Calculated properties

## Ni₂FeTe₆ [C2/m]
r2SCAN+rVV10 results
electron occupation of the 5p subshell per tellurium atom: 4.2
Te 5p-band center vs. EF (occupied states): -3.52 eV

## Eu₆RuO₁₂ [R-3]
r2SCAN meta-GGA results
electron occupation of the 5d subshell per europium atom: 1.1
Eu 5d-band center vs. EF (occupied states): -2.99 eV
electron occupation of the 4f subshell per europium atom: 6.2
Eu 4f-band center vs. EF (occupied states): -1.06 eV
electron occupation of the 4d subshell per ruthenium atom: 5.5
Ru 4d-band center vs. EF (occupied states): -4.31 eV

## V₂IrN [R-3m]
r2SCAN meta-GGA results
electron occupation of the 3d subshell per vanadium atom: 3.7
V 3d-band center vs. EF (occupied states): -3.01 eV
electron occupation of the 5d subshell per iridium atom: 7.9
Ir 5d-band center vs. EF (occupied states): -3.56 eV
electron occupation of the 2p subshell per nitrogen atom: 4.1
N 2p-band center vs. EF (occupied states): -6.96 eV

## SrSiF₆ [R-3]
r2SCAN meta-GGA results
electron occupation of the 3p subshell per silicon atom: 0.6
centroid of the occupied Si 3p PDOS (E_VBM = 0): -3.91 eV
electron occupation of the 2p subshell per fluorine atom: 5.7
centroid of the occupied F 2p PDOS (E_VBM = 0): -1.75 eV

## Ca2Pd9Sn3 [Cmcm]
r2SCAN meta-GGA results
electron occupation of the 4d subshell per palladium atom: 9.4
Pd 4d-band center vs. EF (occupied states): -2.92 eV
electron occupation of the 5s subshell per tin atom: 1.4
Sn 5s-band center vs. EF (occupied states): -8.12 eV
electron occupation of the 5p subshell per tin atom: 2.8
Sn 5p-band center vs. EF (occupied states): -3.62 eV

## VFe₄Ni₃ [Immm]
r2SCAN meta-GGA results
electron occupation of the 3d subshell per vanadium atom: 4.0
V 3d-band center vs. EF (occupied states): -2.50 eV
electron occupation of the 3d subshell per iron atom: 6.7
Fe 3d-band center vs. EF (occupied states): -2.97 eV
electron occupation of the 3d subshell per nickel atom: 8.8
Ni 3d-band center vs. EF (occupied states): -2.42 eV

## Sc5Sb4Te [Immm]
r2SCAN+rVV10 results
electron occupation of the 5s subshell per tellurium atom: 1.7
Te 5s-band center vs. EF (occupied states): -12.62 eV
electron occupation of the 5p subshell per tellurium atom: 4.7
Te 5p-band center vs. EF (occupied states): -4.25 eV

## CuAg₅ [C2/m]
r2SCAN meta-GGA results
electron occupation of the 3d subshell per copper atom: 9.8
Cu 3d-band center vs. EF (occupied states): -2.40 eV
electron occupation of the 4d subshell per silver atom: 9.9
Ag 4d-band center vs. EF (occupied states): -4.86 eV

## LaI₂Br [Cmcm]
r2SCAN+rVV10 results
electron occupation of the 5d subshell per lanthanum atom: 1.7
electron occupation of the 4f subshell per lanthanum atom: 0.2
centroid of the occupied La 4f PDOS (E_VBM = 0): -1.41 eV
electron occupation of the 5p subshell per iodine atom: 5.3
centroid of the occupied I 5p PDOS (E_VBM = 0): -1.65 eV
electron occupation of the 4p subshell per bromine atom: 5.4

## Ba₃NdRu₂O₉ [P6₃/m]
r2SCAN meta-GGA results
electron occupation of the 2p subshell per oxygen atom: 5.0
centroid of the occupied O 2p PDOS (E_VBM = 0): -3.28 eV

## V3ZnC [Cmcm]
r2SCAN meta-GGA results
electron occupation of the 3d subshell per vanadium atom: 4.0
V 3d-band center vs. EF (occupied states): -1.94 eV
electron occupation of the 3d subshell per zinc atom: 9.9
Zn 3d-band center vs. EF (occupied states): -7.24 eV
electron occupation of the 2p subshell per carbon atom: 3.4
C 2p-band center vs. EF (occupied states): -4.37 eV

## Y₅PtTe₄ [I4/mmm]
r2SCAN+rVV10 results
electron occupation of the 4d subshell per yttrium atom: 2.1
Y 4d-band center vs. EF (occupied states): -3.00 eV
electron occupation of the 5d subshell per platinum atom: 9.0
Pt 5d-band center vs. EF (occupied states): -3.66 eV
electron occupation of the 5s subshell per tellurium atom: 1.6
Te 5s-band center vs. EF (occupied states): -12.53 eV

## Er₂Ni₁₂As₇ [P-6]
r2SCAN meta-GGA results
electron occupation of the 5d subshell per erbium atom: 2.4
electron occupation of the 3d subshell per nickel atom: 8.9
Ni 3d-band center vs. EF (occupied states): -2.15 eV
electron occupation of the 4s subshell per arsenic atom: 1.6
As 4s-band center vs. EF (occupied states): -12.68 eV
electron occupation of the 4p subshell per arsenic atom: 3.8

## Li₄Sc₃PuS₈ [R-3m]
r2SCAN meta-GGA results
electron occupation of the 3d subshell per scandium atom: 1.6
electron occupation of the 6d subshell per plutonium atom: 2.3
electron occupation of the 5f subshell per plutonium atom: 5.3
centroid of the occupied Pu 5f PDOS (E_VBM = 0): -0.66 eV
electron occupation of the 3p subshell per sulfur atom: 4.9
centroid of the occupied S 3p PDOS (E_VBM = 0): -3.28 eV

## TaPt₆Al [P4/mmm]
r2SCAN meta-GGA results
electron occupation of the 5d subshell per tantalum atom: 3.7
Ta 5d-band center vs. EF (occupied states): -4.51 eV
electron occupation of the 5d subshell per platinum atom: 9.0
Pt 5d-band center vs. EF (occupied states): -4.08 eV
electron occupation of the 3p subshell per aluminum atom: 2.1
Al 3p-band center vs. EF (occupied states): -5.23 eV

## C₁₅H₁₃ClN₂S [P-1]
r2SCAN+rVV10 results
electron occupation of the 2p subshell per carbon atom: 2.8
centroid of the occupied C 2p PDOS (E_VBM = 0): -5.22 eV
electron occupation of the 1s subshell per hydrogen atom: 0.7
centroid of the occupied H 1s PDOS (E_VBM = 0): -5.94 eV
electron occupation of the 2p subshell per nitrogen atom: 3.3
centroid of the occupied N 2p PDOS (E_VBM = 0): -4.92 eV